Computed values

Q: What does r2SCAN on HSE06 geometries give for the C_O–Si_Hf complex in ferroelectric orthorhombic HfO₂ (charge +1, spin 1/2, on the O site with 4 Hf at a mean 2.18 Å, about C1 symmetry, nucleus: Hf with 7 O at 2.01 to 2.36 Å, 3.23 Å from the atom with the most spin) (remark: the electron may be partly the host's own)?
A: The Voronoi spin population of the atom is 0.009 electrons.